Computed values

Within HISS, the F dopant at the O site of amorphous In-Ga-O with cation ratio In:Ga = 1:2 (oxygen position formerly bound to one gallium (1.83 Å) and two indium atoms (2.06, 2.15 Å)) (remark: a learned potential made the glass; not checked against measurements; one site in one model) is found to have an O-vacancy filling reaction energy vs. ½F2 (q_empty = 0, q_filled = +1, E_F at CBM, favorable below zero) of -3.33 eV and an O-vacancy filling reaction energy vs. ½F2 (q_empty = +2, q_filled = +1, E_F at CBM, favorable below zero) of -4.31 eV.
Within harmonic transition-state theory on r2SCAN+rVV10//rev-vdW-DF2, the reaction MoO2(acac)2* → MoO(acac)2* + O* on Mo(321) (acac: acetylacetonate) (remark: the same calculation in rev-vdW-DF2 missed its lab check on barriers; the barrier may be far too high, as the path may not begin at the reactant's lowest pose) is found to have a log10 k_f(200 °C) in s⁻¹ of -4.6, a log10 k_f(300 °C) in s⁻¹ of -1.5, a log10 k_f(400 °C) in s⁻¹ of 0.6, a 300 °C reverse rate constant per site at unit coverages, log10(k/s⁻¹) of -18.0 and a base-10 logarithm of the reactive sticking coefficient at 300 °C of 0.0.
Within HSE06 ΔSCF on r2SCAN+rVV10 geometries, a surface Si atom (bonded to N and 2 Si, and to O of the adsorbate; 1.8 Å below the adsorbate-free surface's top heavy atom) beside reacted MoO2Cl2 (split into Cl2MoO (on N) and O (on Si)) on Si(100)-(2×1), with one NH2 and one H on each dimer, and every NH2 on the same side of the row (coverage 0.85 per nm²) (remark: its lab check passed, but had no case like this; other products may be lower) is found to have a Si 2p3/2 binding energy (referenced to the vacuum level of the adsorbate-free surface, calibrated to one measured line) of 104.92 eV and a XPS chemical shift of Si 2p3/2 from the substrate component of 1.56 eV.
gaseous Si(CH2SiMe3)F3 (name: trifluoro(trimethylsilylmethyl)silane) was studied in ωB97M-V//ωB97X-D3(BJ) (remark: not checked against measurements; the ion is at best metastable), where its vertical detachment energy of the anion equals 1.72 eV.
Within ωB97M-V without VV10//ωB97X-D3(BJ), gaseous BH2(NHMe) (name: (methylamino)borane) (remark: not checked against measurements) is found to have an average static electronic dipole polarizability of 5.80 Å3.
A free-standing 1.14 nm thick (110) film of WSi2 (space group I4/mmm) (5 atomic layers, 300 K, current along [1-1-1]) was studied in RPBE on rescaled r2SCAN geometries (remark: not checked against measurements), where its width-normalised Sharvin conductance G_Sh/W equals 6.29 G₀/nm, its conductance per unit cross-section in the ballistic limit equals 0.425 ×10¹⁵ S/m², its per-area ballistic conductance ratio (G/A)/(G/A)_bulk equals 2.66 and its electrical conductivity normalized to the bulk value for the same constant relaxation time equals 1.37.
Within r2SCAN ΔSCF on r2SCAN+rVV10 geometries, a C atom (in C16H42N4Zr; bonded to 2 H, N and C; one of 8 alike) of reacted Zr(NEt2)4 (turned into C16H42N4Zr (with H2 from the slab, on O)) on α-cristobalite SiO2(101) with 4.9 single silanols per nm² (coverage 0.61 per nm²) (remark: not checked against measurements; other products may be lower) is found to have a core-level C 1s binding-energy shift (relative to C bonded to 2 H, N and C in gaseous Zr(NEt2)4) of 0.76 eV, an initial-state part of the C 1s shift (relative to C bonded to 2 H, N and C in gaseous Zr(NEt2)4) of 1.37 eV and a final-state (screening) part of the C 1s shift (relative to C bonded to 2 H, N and C in gaseous Zr(NEt2)4) of -0.61 eV.
Within LDA on rescaled PBEsol geometries, the (5 4 -3) surface plane of MoSi2 (C11b structure, unreconstructed, vicinal to (110)) (remark: not checked against measurements) is found to have a work function Φ of 4.39 eV.